Simulation summary

* a free-standing (0001) film of 6 cation layers cut from wurtzite (P63mc) GaN, 2×2 cell, with 3 × (Cl⁻ added on the positive face and H⁺ added on the negative face) per 35 Å² cell: r2SCAN+rVV10 (remark: not checked against measurements; sensitive to the arrangement of H; the k-mesh can miss a band edge) EA (bulk band edge, positive polar face) 5.69 eV, bulk-referenced electron affinity (negative polarization face) 1.99 eV
* diamond cubic Si (Fd-3m), As on Si's site next to As on Si's site, charge 0, atom: As with 3 Si at 2.35 Å, part of the defect: HSE06 ΔSCF on r2SCAN geometries (remark: such values missed their lab check; one k-point can split like atoms by about 0.3 eV) As 3d binding energy minus that of arsenic substituting for silicon in charge state +1 -1.50 eV
* am-Al₂O₃ with a surface OH concentration of 7.2 per nm², Ga atom (bonded to 3 C, and to O of the surface) of intact adsorbed GaEt3, areal coverage of 0.90 per square nanometer: r2SCAN ΔSCF on r2SCAN+rVV10 geometries (remark: not checked against measurements; one small patch, and a learned potential made the glass; the surface is metastable, as it has a lower form) core-level Ga 2p3/2 binding-energy shift (relative to Ga bonded to 3 C in gaseous GaEt3) -1.77 eV, initial-state part of the Ga 2p3/2 shift (relative to Ga bonded to 3 C in gaseous GaEt3) -0.95 eV, final-state (screening) part of the Ga 2p3/2 shift (relative to Ga bonded to 3 C in gaseous GaEt3) -0.82 eV
* zircon-type hafnium silicate, Va(Hf) center, charge +2, spin 1, about C2 symmetry, nucleus: Si with 4 O at 1.62 to 1.63 Å, 3.38 Å from the atom with the most spin: DD-PBE0 on HSE06 geometries (remark: the state is in doubt) integrated spin magnetization in the atom's Voronoi volume -0.001 electrons
* electron-induced dipolar dissociation of gaseous IrH₂F₂ into H⁻ and IrHF₂⁺: ωB97M-V//ωB97X-D3(BJ) (remark: not checked against measurements) thermodynamic threshold energy at 0 K 12.20 eV
* indium-doped wurtzite Al₀.₆₇Sc₀.₃₃N (2.08% of cation sites), σ = 0, single SQS configuration, Al₃₁Sc₁₆InN₄₈: HSE06 (remark: not checked against measurements) a lattice parameter 3.270 Å, c-axis length 5.014 Å
* hydroxylated α-cristobalite SiO₂(101) (single silanols, 4.9 OH/nm²), surface O atom (bonded to Si, and to Hf of the adsorbate; 0.3 Å below the adsorbate-free surface's top heavy atom) beside the adsorbed product of the step Hf-O-H* + Ti(OMe)4 → Hf-O-Ti(OMe)3* + MeOH (earlier: HfCl4 binds at O-H and loses Cl as HCl, then H2O replaces the grafted group's Cl with OH, releasing HCl (three times)), areal coverage of 0.61 per square nanometer: r2SCAN on r2SCAN+rVV10 geometries (remark: the product may have lower forms) Q_Bader of O (ground state) -1.47 e, final-state Bader charge of O, including the core-hole charge -0.83 e
* polar orthorhombic (Pca21) ZrO2 with Zn on 3.12% of the cation sites and compensating vacancies on 1.56% of the O sites, (111) film at +2% biaxial strain, one quasi-random Zr31ZnO63 cell: r²SCAN (remark: not checked against measurements) average clamped static dielectric constant 29.0, κ along the surface normal of the film (static, fixed strain) 28.0, tr(ε∞)/3 4.97, static dielectric constant along the long a axis at fixed strain 22.3, b-axis static k value at fixed strain 31.4, κ along the polar axis c (static, fixed strain) 33.5